DFT results

Calculations on NiCu2Al in F-43m with HSE12s yield a density of states within about 0.2 eV of the Fermi energy of 0.288 states/eV per atom, a mean magnitude of the group velocity on the Fermi surface of 11.46 10⁵ m/s, a G_H of 40.75 GPa, a Young's modulus (Voigt–Reuss–Hill average) of 111.7 GPa, an elastic constant C11 of 154.3 GPa and an elastic constant C12 of 139.1 GPa.
With DFT-PBEsol, we obtain for rhombohedral silver iodate in R3m, no. 160 an ε_s of 12.9.
With DFT (LDA), we obtain for orthorhombic LaPdIn2 in Cmcm, no. 63 a density of states within about 0.4 eV of the Fermi energy of 0.596 states/eV per atom.
Calculations on spinel CdIn2O4 in Fd-3m (-1% biaxial strain in the (110) plane) with DFT-r2SCAN yield a lowest ω_opt(Γ) (< 0 if imaginary) of 83.16 cm⁻¹, an ε_∞ (isotropic average) of 4.351 and a direction-averaged n(0) of 2.086.
Calculations on HfZr2Au in P4/mmm with HISS yield a cell volume per atom of 21.5 Å^3/atom.
With AM05+SOC, we obtain for AlB2-type hafnium diboride in P6/mmm, no. 191 a density of states within about 0.4 eV of the Fermi energy of 0.097 states/eV per atom.
With DFT-HSE06, we obtain for orthorhombic Al3GaP2As2 in Pmm2, no. 25 a theoretical direct band gap of 2.139 eV.
Calculations on orthorhombic RhNiAg4 in Pmmm, no. 47 (constrained to the RhPdAg4 lattice) with BLYP yield a density of states within about 0.2 eV of the Fermi energy of 0.797 states/eV per atom and a largest single-site spin moment (m_max) of 0.505 Bohr magnetons.